Computed values

orthorhombic ZnAlNOF6 (Ima2) / BSE on r²SCAN / N K-edge linear dichroism 22.25 Mb / Bethe-Salpeter exciton binding energy Eb of the first N 1s absorption peak 8.3 eV
LiBeAl3(NO2)F13 (R3m) / BSE on r²SCAN / N K-edge linear dichroism 23.27 Mb / Bethe-Salpeter exciton binding energy Eb of the first N 1s absorption peak 10.4 eV
monoclinic Ga3N2O2F11 (C2/m) / BSE on r²SCAN / N K-edge linear dichroism 25.86 Mb / Bethe-Salpeter exciton binding energy Eb of the first N 1s absorption peak 8.2 eV
monoclinic (NO2)MoOF5 (Cm) / BSE on r²SCAN / N K-edge linear dichroism 23.15 Mb / Bethe-Salpeter exciton binding energy Eb of the first N 1s absorption peak 8.7 eV
rhombohedral MgAl3NOF12 (R3m) / BSE on r²SCAN / N K-edge linear dichroism 26.24 Mb / Bethe-Salpeter exciton binding energy Eb of the first N 1s absorption peak 9.5 eV
triclinic (NO)(CO2)(BF4) (P-1) / BSE on r²SCAN / N K-edge linear dichroism 25.85 Mb / Bethe-Salpeter exciton binding energy Eb of the first N 1s absorption peak 8.5 eV
monoclinic (NF3)(CF4) (Cm) / BSE on r²SCAN / N K-edge linear dichroism 18.37 Mb / Bethe-Salpeter exciton binding energy Eb of the first N 1s absorption peak 10 eV
orthorhombic CaAl3(NO2)F12 (Cmcm) / BSE on r²SCAN / N K-edge linear dichroism 23.34 Mb / Bethe-Salpeter exciton binding energy Eb of the first N 1s absorption peak 10 eV